bare amorphous Al2O3 surface, inhibitor layer of aniline (bound by aniline → C6H6N* + H*), A = 1.11 nm² per cell | rev-vdW-DF2//r2SCAN+rVV10 (remark: r2SCAN+rVV10 missed its lab check on layers' densities and losses; one patch of a glass that a learned potential made) | saturation coverage (until sites run out or further molecules gain over 0.7 eV less than the first): 2.7 molecules per nm²
clean (110) facet of Mo, inhibitor layer of ethanol (bound by EtOH → C2H5O* + ½ H2), A = 1.54 nm² per cell | rev-vdW-DF2//r2SCAN+rVV10 (remark: r2SCAN+rVV10 missed its lab check on layers' densities and losses) | saturation coverage (until sites run out or further molecules gain over 1.3 eV less than the first): 5.9 molecules per nm²
clean (100) facet of Cu, inhibitor layer of aniline (bound by aniline → C6H6N* + ½ H2), A = 1.01 nm² per cell | rev-vdW-DF2//r2SCAN+rVV10 (remark: r2SCAN+rVV10 missed its lab check on layers' densities and losses) | saturation coverage (until sites run out or further molecules gain over 0.6 eV less than the first): 3.9 molecules per nm²
bare RuO2(110) slab, inhibitor layer of aniline (bound by aniline → C6H6N* + H*), A = 1.18 nm² per cell | rev-vdW-DF2//r2SCAN+rVV10 (remark: r2SCAN+rVV10 missed its lab check on layers' densities and losses; another form of the layer is likelier; its electronic state is in doubt) | saturation coverage (until sites run out or further molecules gain over 0.6 eV less than the first): 1.7 molecules per nm²